At the r2SCAN meta-GGA level, orthorhombic Ti5Zr5Ge6 [Amm2, orthorhombic] shows a plasma frequency of 2.48 eV, a rms Fermi velocity of 3.00 ×10⁵ m/s, a resistivity times mean free path of 25.0 ×10⁻¹⁶ Ω m², a lowest plasma frequency of 2.17 eV, a highest plasma frequency of 2.95 eV and a resistivity times mean free path along best axis of 17.6 ×10⁻¹⁶ Ω m².

According to r2SCAN meta-GGA, hexagonal PtV3Nb2 [P63/mmc, hexagonal] has a plasma frequency of 3.15 eV, a rms Fermi velocity of 2.43 ×10⁵ m/s, a resistivity times mean free path of 13.6 ×10⁻¹⁶ Ω m², a lowest plasma frequency of 2.82 eV, a highest plasma frequency of 3.71 eV and a resistivity times mean free path along best axis of 10.2 ×10⁻¹⁶ Ω m².

According to r2SCAN meta-GGA, monoclinic Pd4Hf3Sb4 [Pm, monoclinic] has a plasma frequency of 1.11 eV, a rms Fermi velocity of 2.70 ×10⁵ m/s, a resistivity times mean free path of 117 ×10⁻¹⁶ Ω m², a lowest plasma frequency of 0.56 eV, a highest plasma frequency of 1.55 eV and a resistivity times mean free path along best axis of 62.1 ×10⁻¹⁶ Ω m².

According to r2SCAN meta-GGA, cubic InIr4La [F-43m, cubic] has a plasma frequency of 3.29 eV, a rms Fermi velocity of 2.54 ×10⁵ m/s and a resistivity times mean free path of 12.3 ×10⁻¹⁶ Ω m².

According to r2SCAN meta-GGA, tetragonal NiZrSc4 [P4/mmm, tetragonal] has a plasma frequency of 3.34 eV, a rms Fermi velocity of 2.87 ×10⁵ m/s, a resistivity times mean free path of 13.3 ×10⁻¹⁶ Ω m², a lowest plasma frequency of 2.97 eV, a highest plasma frequency of 3.52 eV and a resistivity times mean free path along best axis of 12.3 ×10⁻¹⁶ Ω m².

According to r2SCAN meta-GGA, tetragonal AgMg6Sc [P4/mmm, tetragonal] has a plasma frequency of 4.82 eV, a rms Fermi velocity of 6.81 ×10⁵ m/s, a resistivity times mean free path of 15.4 ×10⁻¹⁶ Ω m², a lowest plasma frequency of 4.08 eV, a highest plasma frequency of 5.15 eV and a resistivity times mean free path along best axis of 13.8 ×10⁻¹⁶ Ω m².

At the r2SCAN meta-GGA level, CaCu5In2 [Immm] shows a plasma frequency of 6.08 eV, a rms Fermi velocity of 8.59 ×10⁵ m/s, a resistivity times mean free path of 11.8 ×10⁻¹⁶ Ω m², a lowest plasma frequency of 5.92 eV, a highest plasma frequency of 6.38 eV and a resistivity times mean free path along best axis of 10.7 ×10⁻¹⁶ Ω m².

According to r2SCAN meta-GGA, cubic SnCoCu6S8 [F-43m, cubic] has a plasma frequency of 2.47 eV, a rms Fermi velocity of 2.54 ×10⁵ m/s, a resistivity times mean free path of 24.2 ×10⁻¹⁶ Ω m² and a spin polarisation of current of 57 %.

At the r2SCAN meta-GGA level, monoclinic Zn3Nb4Y2C3 [C2/c, monoclinic] shows a plasma frequency of 2.26 eV, a rms Fermi velocity of 2.69 ×10⁵ m/s, a resistivity times mean free path of 27.5 ×10⁻¹⁶ Ω m², a lowest plasma frequency of 1.85 eV, a highest plasma frequency of 2.54 eV and a resistivity times mean free path along best axis of 21.3 ×10⁻¹⁶ Ω m².

At the r2SCAN meta-GGA level, monoclinic Pd2MgBa2 [C2/m, monoclinic] shows a plasma frequency of 2.47 eV, a rms Fermi velocity of 3.72 ×10⁵ m/s, a resistivity times mean free path of 32.6 ×10⁻¹⁶ Ω m², a lowest plasma frequency of 2.31 eV, a highest plasma frequency of 2.61 eV and a resistivity times mean free path along best axis of 30.2 ×10⁻¹⁶ Ω m².

At the r2SCAN meta-GGA level, Sc3In2Ga [P4/mmm] shows a plasma frequency of 3.60 eV, a rms Fermi velocity of 4.25 ×10⁵ m/s, a resistivity times mean free path of 18.0 ×10⁻¹⁶ Ω m², a lowest plasma frequency of 3.20 eV, a highest plasma frequency of 3.78 eV and a resistivity times mean free path along best axis of 15.4 ×10⁻¹⁶ Ω m².

According to r2SCAN meta-GGA, orthorhombic Ga2PtMgCa [Imm2, orthorhombic] has a plasma frequency of 5.73 eV, a rms Fermi velocity of 7.05 ×10⁵ m/s, a resistivity times mean free path of 11.3 ×10⁻¹⁶ Ω m², a lowest plasma frequency of 5.15 eV, a highest plasma frequency of 6.24 eV and a resistivity times mean free path along best axis of 10.8 ×10⁻¹⁶ Ω m².

At the r2SCAN meta-GGA level, cubic Pt7Ge [Fm-3m, cubic] shows a plasma frequency of 4.35 eV, a rms Fermi velocity of 3.12 ×10⁵ m/s and a resistivity times mean free path of 8.69 ×10⁻¹⁶ Ω m².

At the r2SCAN meta-GGA level, monoclinic RhTl2F8 [C2/m, monoclinic] shows a plasma frequency of 1.87 eV, a rms Fermi velocity of 2.91 ×10⁵ m/s, a resistivity times mean free path of 43.9 ×10⁻¹⁶ Ω m², a lowest plasma frequency of 1.55 eV, a highest plasma frequency of 2.36 eV and a resistivity times mean free path along best axis of 30.3 ×10⁻¹⁶ Ω m².

According to r2SCAN meta-GGA, orthorhombic MnVB3 [Cmcm, orthorhombic] has a plasma frequency of 3.48 eV, a rms Fermi velocity of 3.31 ×10⁵ m/s, a resistivity times mean free path of 14.8 ×10⁻¹⁶ Ω m², a lowest plasma frequency of 2.34 eV, a highest plasma frequency of 4.28 eV and a resistivity times mean free path along best axis of 9.79 ×10⁻¹⁶ Ω m².

At the r2SCAN meta-GGA level, orthorhombic SnPt3Rh2 [Fddd, orthorhombic] shows a plasma frequency of 3.90 eV, a rms Fermi velocity of 3.16 ×10⁵ m/s, a resistivity times mean free path of 12.3 ×10⁻¹⁶ Ω m², a lowest plasma frequency of 3.78 eV, a highest plasma frequency of 4.01 eV and a resistivity times mean free path along best axis of 11.9 ×10⁻¹⁶ Ω m².

At the r2SCAN meta-GGA level, hexagonal Ni3Ti [P63/mmc, hexagonal] shows a plasma frequency of 2.25 eV, a rms Fermi velocity of 2.51 ×10⁵ m/s, a resistivity times mean free path of 36.5 ×10⁻¹⁶ Ω m², a lowest plasma frequency of 2.07 eV, a highest plasma frequency of 2.57 eV and a resistivity times mean free path along best axis of 21.7 ×10⁻¹⁶ Ω m².

At the r2SCAN meta-GGA level, tetragonal PtIr4Sc5 [P4/mmm, tetragonal] shows a plasma frequency of 4.82 eV, a rms Fermi velocity of 7.14 ×10⁵ m/s, a resistivity times mean free path of 16.6 ×10⁻¹⁶ Ω m², a lowest plasma frequency of 3.14 eV, a highest plasma frequency of 7.06 eV and a resistivity times mean free path along best axis of 8.25 ×10⁻¹⁶ Ω m².

According to r2SCAN meta-GGA, monoclinic ZnNi2Sc2 [C2/c, monoclinic] has a plasma frequency of 3.19 eV, a rms Fermi velocity of 3.09 ×10⁵ m/s, a resistivity times mean free path of 16.3 ×10⁻¹⁶ Ω m², a lowest plasma frequency of 2.56 eV, a highest plasma frequency of 3.61 eV and a resistivity times mean free path along best axis of 13.7 ×10⁻¹⁶ Ω m².

According to r2SCAN meta-GGA, MgGa3Sn [Pmmn] has a plasma frequency of 6.90 eV, a rms Fermi velocity of 10.2 ×10⁵ m/s, a resistivity times mean free path of 11.2 ×10⁻¹⁶ Ω m², a lowest plasma frequency of 6.66 eV, a highest plasma frequency of 7.04 eV and a resistivity times mean free path along best axis of 10.5 ×10⁻¹⁶ Ω m².

According to r2SCAN meta-GGA, Rb2Co2NpS4 [C2/m] has a plasma frequency of 1.38 eV, a rms Fermi velocity of 2.74 ×10⁵ m/s, a resistivity times mean free path of 75.6 ×10⁻¹⁶ Ω m², a lowest plasma frequency of 0.11 eV, a highest plasma frequency of 2.36 eV and a resistivity times mean free path along best axis of 26.0 ×10⁻¹⁶ Ω m².

According to r2SCAN meta-GGA, InAl5 [C2/m] has a plasma frequency of 10.44 eV, a rms Fermi velocity of 13.9 ×10⁵ m/s, a resistivity times mean free path of 6.62 ×10⁻¹⁶ Ω m², a lowest plasma frequency of 10.30 eV, a highest plasma frequency of 10.63 eV and a resistivity times mean free path along best axis of 6.48 ×10⁻¹⁶ Ω m².

According to r2SCAN meta-GGA, Ba4RhSn [C2/c] has a plasma frequency of 1.46 eV, a rms Fermi velocity of 3.07 ×10⁵ m/s, a resistivity times mean free path of 77.4 ×10⁻¹⁶ Ω m², a lowest plasma frequency of 1.18 eV, a highest plasma frequency of 1.88 eV and a resistivity times mean free path along best axis of 53.3 ×10⁻¹⁶ Ω m².

At the r2SCAN meta-GGA level, tetragonal Al2Hf3 [P42/mnm, tetragonal] shows a plasma frequency of 2.59 eV, a rms Fermi velocity of 2.34 ×10⁵ m/s, a resistivity times mean free path of 18.8 ×10⁻¹⁶ Ω m², a lowest plasma frequency of 2.22 eV, a highest plasma frequency of 3.20 eV and a resistivity times mean free path along best axis of 13.9 ×10⁻¹⁶ Ω m².

According to r2SCAN meta-GGA, Zr [Ibam] has a plasma frequency of 3.09 eV, a rms Fermi velocity of 2.84 ×10⁵ m/s, a resistivity times mean free path of 15.5 ×10⁻¹⁶ Ω m², a lowest plasma frequency of 2.60 eV, a highest plasma frequency of 3.45 eV and a resistivity times mean free path along best axis of 13.2 ×10⁻¹⁶ Ω m².

According to r2SCAN meta-GGA, orthorhombic SnAu6Sb2 [Fdd2, orthorhombic] has a plasma frequency of 3.41 eV, a rms Fermi velocity of 5.46 ×10⁵ m/s, a resistivity times mean free path of 25.0 ×10⁻¹⁶ Ω m², a lowest plasma frequency of 3.15 eV, a highest plasma frequency of 3.74 eV and a resistivity times mean free path along best axis of 20.5 ×10⁻¹⁶ Ω m².

According to r2SCAN meta-GGA, Y4Pd15Sb [P4/mmm] has a plasma frequency of 3.38 eV, a rms Fermi velocity of 5.74 ×10⁵ m/s, a resistivity times mean free path of 26.4 ×10⁻¹⁶ Ω m², a lowest plasma frequency of 2.95 eV, a highest plasma frequency of 3.58 eV and a resistivity times mean free path along best axis of 23.4 ×10⁻¹⁶ Ω m².

At the r2SCAN+rVV10 level, Fr3P [P63/mmc] shows a plasma frequency of 0.64 eV, a rms Fermi velocity of 2.29 ×10⁵ m/s, a resistivity times mean free path of 419 ×10⁻¹⁶ Ω m², a lowest plasma frequency of 0.63 eV, a highest plasma frequency of 0.64 eV and a resistivity times mean free path along best axis of 412 ×10⁻¹⁶ Ω m².

According to r2SCAN meta-GGA, tetragonal ZnSrBa [P4/mmm, tetragonal] has a plasma frequency of 3.11 eV, a rms Fermi velocity of 4.56 ×10⁵ m/s, a resistivity times mean free path of 25.1 ×10⁻¹⁶ Ω m², a lowest plasma frequency of 1.89 eV, a highest plasma frequency of 3.56 eV and a resistivity times mean free path along best axis of 19.2 ×10⁻¹⁶ Ω m².

At the r2SCAN meta-GGA level, orthorhombic AgCu3Ca4 [Pmm2, orthorhombic] shows a plasma frequency of 4.70 eV, a rms Fermi velocity of 6.19 ×10⁵ m/s, a resistivity times mean free path of 15.0 ×10⁻¹⁶ Ω m², a lowest plasma frequency of 3.71 eV, a highest plasma frequency of 5.74 eV and a resistivity times mean free path along best axis of 10.4 ×10⁻¹⁶ Ω m².

According to r2SCAN meta-GGA, cubic Cr4AlMnS8 [F-43m, cubic] has a plasma frequency of 2.01 eV, a rms Fermi velocity of 2.85 ×10⁵ m/s, a resistivity times mean free path of 35.6 ×10⁻¹⁶ Ω m² and a spin polarisation of current of 80 %.

At the r2SCAN meta-GGA level, monoclinic Nb2Ta8Zr [C2/m, monoclinic] shows a plasma frequency of 6.14 eV, a rms Fermi velocity of 4.37 ×10⁵ m/s, a resistivity times mean free path of 6.04 ×10⁻¹⁶ Ω m², a lowest plasma frequency of 5.31 eV, a highest plasma frequency of 7.30 eV and a resistivity times mean free path along best axis of 4.25 ×10⁻¹⁶ Ω m².